First-principles data

compound, symmetry, system, functional, remark, result, measured
ScAgO2, P63/mmc, P = 16 GPa, DFT (PBEsol), doubtful: two programs disagree under PBEsol, lowest Γ-point phonon frequency excluding acoustic modes (imaginary reported as negative) -38.29 cm^-1, -
K2TaNbO6, Imm2, -1% biaxial strain in the (010) plane, DFT (r2SCAN), -, lowest Γ-point phonon frequency excluding acoustic modes (imaginary reported as negative) -152.2 cm^-1; static refractive index n(0) averaged over directions 2.300, "KTa0.5Nb0.5O3 (alloy): refractive index 2.275 (film, at 488 nm)"
Ag3Cu, P4/mmm, -, HSE03, -, density of states within about 0.2 eV of the Fermi energy 0.234 states/eV per atom, -
CrSnS2, R-3m, -, DFT (PBEsol), not the ground state, magnetization M 0.71 μ_B/atom, -
BaPt4Cd, F-43m, -1% biaxial strain in the (001) plane, r2SCAN-L, -, density of states within about 0.2 eV of the Fermi energy 0.727 states/eV per atom; strain energy 2.369 meV atom⁻¹; average in-plane stress (tensile positive) -1.736 GPa, -
TiRh2In, Fm-3m, -, MACE-MPA-0 (machine-learned potential), without LO-TO splitting, highest optical phonon frequency at Γ 192 cm^-1, -
Co2NiIn3, C2/m, -, PET-OMat-S (machine-learned potential), -, lowest Γ-point phonon frequency excluding acoustic modes (imaginary reported as negative) 25.40 cm^-1, -
Cd2Hg2SeSTe2, Pm, -, PET-OMat-S (machine-learned potential), -, incompressibility 39 GPa, -
Ta3MoW2B6, C2, -, PET-OMat-S (machine-learned potential), -, shear modulus (VRH average) 192.0 GPa; Hill Young's modulus E_H 473.2 GPa; highest zone-center phonon frequency of the computed cell 659.5 cm^-1; alloy formation enthalpy from the Amm2 parent compounds TaMoB2 and TaWB2 -1.972 meV atom⁻¹; VRH Poisson's ratio 0.232; longitudinal sound speed in the polycrystalline material 6.358 km s⁻¹, -
InGaPAs, P3m1, -, HISS, -, calculated direct band gap 1.258 eV, -
Hf3TaS6Se2, C2/m, -, rVV10, -, density of states within about 0.4 eV of the Fermi energy 0.358 states/eV per atom, -
Cu2ZrBi2, P-3m1, -, PET-OMAD-S (machine-learned potential), without LO-TO splitting, highest optical phonon frequency at Γ 203 cm^-1, -
Na2CaPbBr6, R3, -, PET-OMAD-S (machine-learned potential), -, mean atomic volume 31.7 Å³ per atom, -
NiAs-type NbS, P63/mmc, -, optPBE-vdW, -, calculated energy gap 0.00 eV, -
Cd4SiGeO8, F-43m, at the lattice parameters of Zn4SiGeO8, DFT (r2SCAN), without LO-TO splitting, highest optical phonon frequency at Γ 1029 cm^-1, -
InSeF, C2/m, -, rVV10, -, incompressibility 29 GPa, -